Calculated properties

DFT (r2SCAN) run on CuTi2O5 (C2/c) finished: cell volume per atom = 10.5 Å3/atom
DFT (r2SCAN) run on hexagonal ZrO finished: thermal pressure coefficient along the a axis at room temperature = 3.7 MPa/K, thermal pressure coefficient along the b axis at room temperature = 3.7 MPa/K, thermal pressure coefficient along the c axis at room temperature = 4.6 MPa/K
DFT (r2SCAN) run on LaAsO3 (#11), at T = 300 K finished: lattice heat conductivity = 2.3 W/(m·K), phonon thermal conductivity of the isotopically pure crystal = 2.3 W/(m·K), lattice thermal conductivity κL for 100 nm grains = 1.9 W/(m·K), phonon thermal diffusivity Dph = 0.96 mm²/s, isochoric heat capacity Cv = 2.34 MJ/(m³ K), heat-capacity-weighted anharmonic linewidth-to-frequency ratio in percent = 4.7
DFT (r2SCAN) run on LiBiPd2O4 (#129) finished: position of the strongest infrared absorption band = 554 cm-1, infrared intensity IIR of the strongest IR-active phonon = 1541 km/mol, combined IR intensity of all vibrational modes = 3861 km/mol, ωLO,max = 600 cm-1
r2SCAN+SOC run on Hf(SO4)2 (#62), hole-type charge carriers (remark: The holes are so heavy that they may hop rather than move in bands, which the calculation assumes) finished: S at carrier concentration 1e+18 cm⁻³ and T = 600 K = 836 μV/K, S at carrier concentration 1e+19 cm⁻³ and T = 600 K = 638 μV/K, S at carrier concentration 1e+20 cm⁻³ and T = 600 K = 439 μV/K, S at carrier concentration 1e+21 cm⁻³ and T = 600 K = 243 μV/K
r2SCAN+rVV10 run on Ba2ScInS5 (#36), at T = 600 K finished: κL along a in a single 100 nm grain = 1.4 W/(m·K), κL ∥ b (within one 100 nm grain) = 0.61 W/(m·K), intragrain lattice thermal conductivity along c for a grain size of 100 nm = 0.77 W/(m·K)
hybrid DFT (HSE06) run on Be(H2PO2)2 (#92) finished: high-frequency relative permittivity = 2.41, index of refraction = 1.55, birefringence Δn = 0.018, reflectance in the transparent region below the gap = 0.047, electronic polarisability = 9.06 Å³ per formula unit
DFT (r2SCAN) run on Mn2Fe(CN)6 (#162) finished: highest phonon frequency ω_max = 2144 cm-1, first moment of the normalized phonon density of states = 567 cm-1, first-moment Debye temperature = 1087 K, widest phononic band gap = 1381 cm-1, zero-point energy correction = 105.4 meV per atom, constant-volume specific heat capacity at 298 K = 0.793 kJ/(kg K)
r2SCAN+rVV10 and r2SCAN run on Ba4BiAsO (#107) finished: max. thickness-shear k² = 0.4 %, highest transverse thin-film piezoelectric coefficient e31,f = 0.14 C m⁻², maximum energy harvesting figure of merit = 0.14 GPa
r2SCAN and r2SCAN+rVV10 run on α-Hg2MoO4 finished: ωLO,max = 900 cm-1
r2SCAN+U and HSE06 run on Sr2Mn2SnO8 (C2/m) finished: ε(0) = 12.2
DFT (r2SCAN) run on BaLa2IrO6(O2) (#10), at T = 600 K finished: lattice heat conductivity = 1.7 W/(m·K), phonon thermal conductivity of the isotopically pure crystal = 1.7 W/(m·K), lattice thermal conductivity κL for 100 nm grains = 1.5 W/(m·K), phonon thermal diffusivity Dph = 0.60 mm²/s, isochoric heat capacity Cv = 2.85 MJ/(m³ K), heat-capacity-weighted anharmonic linewidth-to-frequency ratio in percent = 6.4
r2SCAN and HSE06 run on GdBiO3 (R-3) finished: high-frequency relative permittivity = 4.71, ionic dielectric constant ε_ion = 22.0, index of refraction = 2.17, birefringence Δn = 0.072, reflectance in the transparent region below the gap = 0.136, electronic polarisability = 10.5 Å³ per formula unit
DFT (r2SCAN) run on SrGa2As2O7 (#155) (remark: signs depend on the cell's orientation) finished: piezoelectric stress coefficient e11 = 0.13 C m⁻², piezoelectric stress coefficient e14 = 0.04 C m⁻²
DFT (r2SCAN) run on filled skutterudite CeRu4As12 finished: mean Ce on-site force constant = 50 N/m, mean Ru on-site force constant = 272 N/m, mean As on-site force constant = 177 N/m
HSE06+SOC run on MgHgCd2Se4 (#121) finished: a-axis Seebeck coefficient αa (undoped, T = 900 K) = -613 μV/K, Seebeck coefficient Sc of the undoped material at 900 K = -591 μV/K